| compound | space group | method | bulk modulus B_0 [GPa] | measured |
|---|---|---|---|---|
| monoclinic CdO3Sn | No. 12 | MACE-MPA-0+D3(BJ) (machine-learned potential) | 101 | CdO3Sn (phase not stated): bulk modulus = 185 GPa |
| ilmenite-type ZnSnO3 | R-3 | MACE-MPA-0 (machine-learned potential) | 151 | - |
| monoclinic CdCoSb4 | No. 14 | SevenNet-l3i5 (machine-learned potential) | 64 | - |
| Zn3AlGaO6 | Pm | SevenNet-l3i5 (machine-learned potential) | 161 | - |
| orthorhombic Ag2AsClTl2 | No. 31 | SevenNet-0 (machine-learned potential) | 24 | - |
| RuCoNi | P3m1 | GGA-PBEsol | 256 | - |
| NiCu6 | C2/m | PET-OMat-S (machine-learned potential) | 153 | - |
| monoclinic Hf3Mo2N8W3 | No. 6 | PET-OMat-S (machine-learned potential) | 318 | - |
| orthorhombic In2N3Sc | No. 71 | PET-OMat-S (machine-learned potential) | 168 | - |
| rhombohedral ordered Hf0.5Zr2.5N4 | No. 166 | PET-MAD-S 1.6 (machine-learned potential) | 220 | - |
| orthorhombic Cd3Se2Te2Zn | No. 35 | PET-OMAD-S (machine-learned potential) | 47 | - |
| tetragonal ordered Cd0.5Hg0.5I2 | No. 115 | PBE+D3 | 14 | - |
| trigonal MoN2Ti | No. 164 | MACE-MPA-0 (machine-learned potential) | 360 | - |
| orthorhombic AlAs6In5 | No. 25 | GGA-PBEsol | 57 | - |
| cubic Na3Te3Tl | No. 221 | r²SCAN | 24 | - |
| rhombohedral ordered In0.5Ga1.5S3 | No. 146 | PET-OMat-S (machine-learned potential) | 76 | - |
| KNaI2 | R-3m | PET-OMat-S (machine-learned potential) | 13 | - |
| monoclinic Al2AsGa2InP4 | No. 8 | GFN1-xTB (tight binding) | 69 | - |
| Re2MoO9 | Cmmm | MACE-MPA-0 (machine-learned potential) | 162 | - |
| trigonal GeN6Si2Zn3 | No. 157 | GGA-PBE | 158 | - |
| monoclinic Ge2Si4TaTi2 | No. 3 | SevenNet-l3i5 (machine-learned potential) | 145 | - |
| monoclinic MgO6Si2Zn | No. 15 | GGA-PBEsol | 94 | - |
| Hf3ScGa2Al2 | C2/m | MACE-MPA-0 (machine-learned potential) | 101 | - |
| cubic ordered LiMg0.25Hg0.75 | No. 229 | GGA-PBE | 31 | - |